Cs4PbSnSe6 (space group Cm) (+2% biaxial strain in the (001) plane) was studied in DFT (PBE), where its atomic volume equals 44.7 Å3/atom.
Within DFT (PBEsol), SrCd3O4 (space group R-3m) is found to have an E_f of -1.50 eV/atom.
Within MS2, SiGe (space group P-3m1) is found to have a calculated energy band gap of 0.52 eV. In experiments on Si0.5Ge0.5 (alloy, amorphous), the optical gap is 1.43 eV (film, hydrogenated a-Si,Ge:H, about 50 at.% Ge, magnetron sputtered, Tauc plot).
Within SevenNet-0 (machine-learned potential), Ba3SiSe (space group Pm-3m) is found to have a K0 of 17 GPa.
Pt3In (space group Pm-3m) (on the lattice of Cd3In) was studied in DFT (PBE), where its average nearest-neighbor distance equals 3.235 Å and its mean bond length between the Pt site and its 12 nearest neighbours equals 3.235 Å.
Within GW (G0W0@LDA), HfZrO4 (space group P-4m2) (+1.6% biaxial strain in the (001) plane) is found to have a calculated energy band gap of 5.78 eV.
NaLaSeTe (space group R3m) was studied in PET-MAD-S 1.6 (machine-learned potential), where its E_f equals -1.86 eV/atom.
cubic potassium manganese fluoride was studied in DFT (PBEsol), where its maximum atom-resolved spin moment equals 4.080 μ_B. As measured, it has an ordered moment of 5 μB (perovskite, for Mn).